Computed values

When β-Ga2O3(001) surface (C2/m, no. 12) (11.2 Å thick film) is calculated with rev-vdW-DF2 (remark: doubtful: it includes the strain energy of another functional's geometry), the E_surf is 1.39 J m-2. When Nb3N5(001) surface (Cmcm, no. 63) (5.2 Å thick film) is calculated with SevenNet-0 (machine-learned potential), the E_surf is 1.20 J m-2. We ran PBE on a neutral Sb vacancy in Ga4SbAs3 (P-43m) (32-atom cell, from the pure elements) and found that its defect formation enthalpy ΔHf is 2.67 eV. We ran PBEsol on ordered CuGa0.5Al0.5O2 (P-3m1, no. 164) and found that its a-axis length is 2.912 Å and its c is 11.37 Å.